First-principles data

## 1T-HfS2 in P-3m1, sheet, 5 layers
PBE0@PBE results
ionisation energy: 7.12 eV

## molybdomenite (O₃PbSe), (001) surface plane, t_film = 6.4 Å
HSE06@PBE results
ionisation energy: 6.96 eV

## GeSSeSn in Pmc2₁, no. 26, two-dimensional (2D) nanosheet, number of layers: 3
LDA results
remark: doubtful
ionisation energy: 5.08 eV

## AlLiO₂ in P4₁2₁2, no. 92, (001) surface plane, t_film = 4.7 Å
PBEsol results
ionisation energy: 6.12 eV